First-principles data

Q: What does HSE06 give for a Sb substitutional on Hf in zircon-type HfSiO4 (charge 0, spin 1/2, about D2d symmetry, nucleus: Sb with 8 O at 2.15 to 2.32 Å, part of the defect and with the most spin) (remark: this charge is never the stable one; the isotropic part lacks core polarization)?
A: The ¹²¹Sb principal hyperfine coupling constant of smallest magnitude is 21327 MHz, the intermediate-magnitude principal value of the ¹²¹Sb hyperfine tensor is 21327 MHz and the largest-magnitude principal value of the ¹²¹Sb hyperfine tensor is 21346 MHz.